DFT results

According to DFT-r2SCAN, monoclinic Al<sub>5</sub>Sb<sub>3</sub>As<sub>2</sub> in Cm, no. 8 ((001) biaxial strain, ε<sub>∥</sub> = +2.25%, ε<sub>⊥</sub> = 0) has a wavenumber of the lowest-lying optical phonon at the Brillouin zone centre (negative if imaginary) of 67.13 cm⁻¹.
At the DFT-r2SCAN level, hexagonal titanium monotelluride (TiTe) in P-6m2, no. 187 shows a crystallographic density D<sub>x</sub> of 6.857 g/cm^3, a mean nearest-neighbour distance of 2.793 Å, a lattice parameter a of 3.674 Å, a cell length c of 3.634 Å and a mean bond length between the Te site and its 6 nearest neighbours of 2.793 Å.